According to DFT-PBEsol, a cluster of 3 Sn atoms on the clean Ti termination of TiN(111) (lowest form found, unreacted with the surface) (remark: the same calculation in r2SCAN+rVV10 missed its lab check; a much lower form may have been missed; the slab's magnetism may be an artefact) has an E<sub>b</sub>/n relative to isolated adatoms (positive = attractive) of 0.21 eV.

At the ωB97M(2)//PBE0-D3(BJ) level, the gas-phase reaction ZrCl3(acac) → ZrCl2(acac) + Cl (acac: acetylacetonato) (remark: not checked against measurements) shows a bond dissociation enthalpy, ΔH_298 of 414.5 kJ mol⁻¹.

At the r2SCAN on HSE06 geometries level, a Fe interstitial paired with Sn on a lattice site (Fe<sub>i</sub>–Sn<sub>Si</sub>) in Si (charge +1, spin 3/2, about C2v symmetry, nucleus: Si with 4 Si at 2.35 to 2.36 Å, 4.77 Å from the atom with the most spin, mean of 2 alike) (remark: the isotropic part lacks core polarization) shows an A<sub>iso</sub>(²⁹Si) of 2.82 MHz and an A<sub>dip</sub>(²⁹Si) (A∥ = A<sub>iso</sub> + 2A_dip) of -0.12 MHz.

According to DFT-HSE06, F on S's site in free-standing monolayer 2H-WS2 has a most positive stable charge state of 1 e and a minimum stable defect charge q<sub>min</sub> of -1 e.

According to harmonic transition-state theory on r2SCAN+rVV10//rev-vdW-DF2, the decomposition of surface-bound MoO<sub>2</sub>Cl<sub>2</sub> to surface-bound MoOCl<sub>2</sub> and O on Mo(110) with 5.3 coadsorbed Cl atoms per nm² (1.12 nm² cell) (remark: the same calculation in rev-vdW-DF2 missed its lab check on clean surfaces' barriers; the layer rearranges into a higher form than its reference, and a lower one may exist; may be too fast, as any rise to the separated fragments isn't counted) has a log10(s<sub>r</sub>) at 300 °C, with s<sub>r</sub> the reactive sticking coefficient without blocking by the layer of 0.0.

At the rev-vdW-DF2 level, the elementary step CH<sub>3</sub>CH(CH<sub>2</sub>)NC(CH<sub>3</sub>)NCH(CH<sub>3</sub>)CH<sub>3</sub>* + * → CH<sub>3</sub>CH(CH)NC(CH<sub>3</sub>)NCH(CH<sub>3</sub>)CH<sub>3</sub>* + H* on Co(0001) (remark: this method missed its lab check) shows a transition-state energy relative to the adsorbed reactant of 0.54 eV.

At the DFT-HSE06 level, Al_N in a stack of (010)-oriented m-HfO<sub>2</sub> between (001)-oriented TiN electrodes (2.4 Å from the electrode's outer plane at interface 1, at a site bonded to 5 Ti, 9.4×10¹³ per cm²) (remark: one site in one model; the defect moves or rebonds away from this site) shows an aluminum Bader charge of 2.52 e.

According to transition-state theory on optB88-vdW//r2SCAN+rVV10, the reaction Hf(NO3)4 → HfN4O12* (with its ring open) at a full inhibitor layer of acetylacetone (enol) (bound by Hacac → C5H7O2* + ½ H2; 2.5 per nm²) on bare Ru(0001) (1.57 nm² cell, gas at 10 Pa) (remark: not checked against measurements; from a constrained structure, not a true saddle; the inhibitors move aside, over an unknown barrier; the rate leaves out the wait in a deeper state, so may be far too fast; the top may be a constrained point on the way into the layer; with estimated vibrations) has a log10 of the reverse rate constant in s⁻¹ at 250 °C of -22.1 and a log10 of the reaction probability at 250 °C of -3.5.

According to ωB97M-V/C-PCM//B3LYP-D4, the aqueous Al(OH)<sub>2</sub>(H<sub>2</sub>O)-OAl(OH)<sub>2</sub>(H<sub>2</sub>O) + Cl⁻ reaction (Al–O cleavage, Al<sub>2</sub>O<sub>3</sub> cluster model) (3 further explicit waters, etchant at 1 mol/L, a path on which the metal first binds the new group) (remark: this method missed its lab check; the metal has fewer neighbors than in many solids, so may react far more easily than its film; the metal may hold too few waters; ωB97M-V's barriers on metals are below measured ones; forms with a further bridge, which can be much lower, were left out) has a ΔG‡(25 °C, largest rise from reactants or any earlier minimum) of 37.4 kJ mol⁻¹ and a log10 of the reaction rate per bond in 1/s from the Eyring equation at 25 °C with 1 M etchant of 6.2.

According to DFT-r2SCAN, an O atom (bonded to 3 In and 1 Zn; 3.33 Å from the defect) at an O vacancy (charge 0; the missing O was bonded to 4 In; nearest metals In at 1.7 Å, In at 1.9 Å, In at 2.4 Å, In at 2.7 Å and In at 3.5 Å) in amorphous mixed oxide of indium, gallium and zinc in the atomic proportions 4:1:1 (remark: such values missed their lab check; a learned potential made the glass; the sign means little, as η is near 1) has a C_Q (e²qQ/h) of ¹⁷O of 1.44 MHz and a quadrupolar asymmetry of 0.98.

According to transition-state theory on optB88-vdW//r2SCAN+rVV10, the reaction O-H* + Hf(NMe2)4 → O-Hf(NMe2)3* + HNMe2 (Hf(NMe2)4 = tetrakis(dimethylamido)hafnium) at a full inhibitor layer of aniline (bound by aniline + OH* → C6H6N* + H2O; 2.7 per nm²), less one molecule per cell, on amorphous TiO<sub>2</sub> surface bearing 4.1 OH groups per nm² (1.46 nm² cell, gas at 10 Pa) (remark: not checked against measurements; one patch of a glass that a learned potential made; the separated products may be too high; with estimated vibrations) has an Arrhenius activation energy for desorption of the gaseous product at 250 °C of 1.11 eV and a log10[k<sub>des</sub>(product) (s⁻¹)] at 250 °C of 7.3.

At the r2SCAN+rVV10//rev-vdW-DF2 level, CH<sub>3</sub>I adsorbed on the Ir(111) surface (remark: the same calculation in rev-vdW-DF2 missed its lab check) shows a binding energy to the surface (negative if bound) of -1.26 eV and a formation energy relative to CH<sub>4</sub>(g), HI(g) and H<sub>2</sub>(g) of -0.53 eV.

According to r2SCAN+rVV10, a free-standing ZrO<sub>2</sub> slab (parent phase: tetragonal P42/nmc, orientation: (112), cation layers: 8) (indexed on a 3.6 × 3.6 × 5.2 Å cell, with 2 H2O taken up on each face per 37 Å² cell) (remark: not checked against measurements; it may have no barrier to the lower form; only metastable) has a mean cation–O bond length for 3-coordinate O at the surface of 2.10 Å, a mean Bader charge of 3-coordinate oxygen at the surface of -1.32 e, an average metal–OH bond length of surface μ_1-OH of 1.99 Å, a mean Bader charge q<sub>B</sub> of surface OH ligands bound to 1 metal centre of -0.67 e, a mean surface M–(μ_3-OH) distance of 2.35 Å and an average q<sub>Bader</sub> of surface OH bound to 3 cations of -0.70 e.

According to r2SCAN on r2SCAN+rVV10 geometries, an O atom (bonded to H and C, and to Hf of the surface; donating an H bond to O) of intact adsorbed EtOH on clean (-111) face of HfO<sub>2</sub> in the monoclinic phase (coverage 0.76 per nm²) has a net Bader charge of the oxygen atom in the ground state of -1.27 e, a final-state partial charge on O from Bader analysis, including the charge of the core hole of -0.76 e and an increase in the adsorbate's Bader electron population with the core hole (an overestimate of the charge transfer) of 0.22.

According to LC-ωPBE, a dangling bond of O3≡Si• type near the Si(111)/SiO<sub>2</sub> interface (4.8 Å into the amorphous SiO2 from interface 2, total charge 0, reaction: Si• + H2 → Si-H + H) (remark: one path at one site in one model; the same calculation in HSE06 missed its lab check) has an energy of the initial state with respect to the neutral dangling bond plus free H<sub>2</sub> of 0.19 eV, an energy at the top of the minimum-energy path relative to the unreacted neutral dangling bond and isolated H<sub>2</sub> of 0.62 eV, an energy change from the isolated neutral dangling bond and gaseous H<sub>2</sub> to the final state of 0.28 eV and an E(separated products) − E(separated reactants) of 0.22 eV.

At the HSE06 ΔSCF on r2SCAN+rVV10 geometries level, a surface O atom (bonded to 2 Al, and to Ti of the adsorbate; accepting an H bond from O; 2.4 Å below the adsorbate-free surface's top heavy atom) beside intact adsorbed TiCl4 on amorphous Al2O3 with 7.2 OH per nm² (coverage 0.90 per nm²) (remark: its lab check passed, but had no case like this; one small patch, and a learned potential made the glass; the surface is metastable, as it has a lower form) shows an O 1s core ionization energy (relative to the vacuum level of the surface with no adsorbate, calibrated using one experimental peak) of 536.05 eV and an O 1s chemical shift referenced to the substrate's own O 1s line of 0.06 eV.

At the RPBE on rescaled r2SCAN geometries level, interstitial O diffusion in cubic Pt [Fm-3m] (remark: the same calculation in r2SCAN missed its lab check on diffusivities; run without spin, though r2SCAN would give the crystal moments) shows a migration energy for three-dimensional diffusion excluding zero-point energy of 1.45 eV and a 3D diffusion barrier with r2SCAN zero-point correction of 1.42 eV.

At the DFT-r2SCAN level, an In atom (with a share of the trapped electrons; neighbours O at 2.11, 2.12 and 2.13 Å; nearest metal Ga at 2.59 Å; 3.33 Å from the defect) at interstitial H (charge -1; as a hydroxyl; nearest metals Ga at 2.5 Å, In at 2.6 Å, In at 2.9 Å, Ga at 3.0 Å and In at 3.1 Å) in amorphous indium-gallium oxide (3:1 In:Ga) (remark: a learned potential made the glass; metals trap two of the electrons, and in HSE06 such forms are almost never as stable as charge +1) shows a sphere-projected s population difference for the same atom (defective minus defect-free) of 0.17.

At the DFT-r2SCAN level, an O atom (bonded to 1 In, 1 Ga and 1 Zn; 3.38 Å from the defect) at interstitial H (charge +1; as a hydroxyl; nearest metals Ga at 2.3 Å, Zn at 2.6 Å, Zn at 2.7 Å, Ga at 2.9 Å and In at 3.1 Å) in reduced-density amorphous InGaZnO<sub>4</sub> (ρ = 5.53 g cm⁻³) (remark: not checked against measurements; a learned potential made the glass; without the cell's charged background, about 0.2 eV higher per unit of positive charge; with the core hole its sign may differ) shows an O 1s BE shift (initial state only) vs. mean O BE of the defect-free film of 0.43 eV and a defect-induced initial-state shift in the O 1s binding energy of the same atom of 0.27 eV.

According to harmonic transition-state theory on optB88-vdW//rev-vdW-DF2, SiI<sub>3</sub>CH<sub>2</sub>CHCH<sub>2</sub>(ads) → CH<sub>2</sub>CHCH<sub>2</sub>(ads) + SiI<sub>3</sub>(ads) on CoSi<sub>2</sub>(111) with Si termination (remark: the same calculation in rev-vdW-DF2 missed its lab check on barriers) has a 200 °C forward rate constant, log10(k/s⁻¹) of 2.0, a 300 °C forward rate constant, log10(k/s⁻¹) of 4.1, a 400 °C forward rate constant, log10(k/s⁻¹) of 5.6, a base-10 logarithm of the per-site reverse rate constant in s⁻¹ at 300 °C and unit coverages of -3.6 and a reactive sticking coefficient at 300 °C (log10) of -8.3.

At the LDA on r2SCAN+rVV10 geometries level, a free-standing Hf<sub>0.5</sub>Zr<sub>0.5</sub>O<sub>2</sub> slab (parent phase: tetragonal P42/nmc, orientation: (101), cation layers: 6) (indexed on a 3.6 × 3.6 × 5.2 Å cell, Hf and Zr in alternate planes, bare, doped with 2 Gd for Hf and 1 O vacancy per 45 Å² cell, dopants in the outermost cation layer) (remark: not checked against measurements; the doped film is only metastable) shows a dopant solution energy (bixbyite Gd<sub>2</sub>O<sub>3</sub> consumed, monoclinic HfO<sub>2</sub> formed) of -0.950 eV per Gd and a doping-induced change in the vacuum level difference (dopant-side surface minus opposite surface) of -0.17 eV.

At the DFT-PBEsol level, randomly distributed Ca_Al substitutional defects in tetragonal intermetallic Al<sub>4</sub>Ca [I4/mmm] (6.0 per 100 lattice sites, or 8% of the Al sites) (remark: the lattice partly rebuilt itself on relaxing) shows a closest Ca···Ca contact of 2.90 Å, a minimum Ca–Al nearest-neighbor distance of 2.82 Å and a closest Al···Al contact of 2.51 Å.

At the RPBE ΔSCF on r2SCAN+rVV10 geometries level, a surface Ru atom (bonded to 6 Al and 4 Ru, and to N of the adsorbate; 0.3 Å above the adsorbate-free surface's top heavy atom; one of 2 alike) beside intact adsorbed ZrCp(NMe2)3 on clean RuAl(110) (coverage 1.00 per nm²) (remark: its lab check passed, but had no case like this) shows a Ru 3d5/2 chemical shift referenced to the substrate's own Ru 3d5/2 line of 0.28 eV.

At the r2SCAN+rVV10 level, interstitial N at the coincidence interface of tetragonal MoSi2(110) with two sheets of graphene (most stable interstitial site, one solute atom per 0.71 nm², matched at 4:13 surface cells, rotated by 13.9°, graphene strained by 2.1% and 1.8%) (remark: not checked against measurements; an idealized interface, with no sites tried inside the graphene) shows a ΔE<sub>seg</sub> (bulk interstitial reference in MoSi<sub>2</sub>, negative = segregation favored) of -4.49 eV.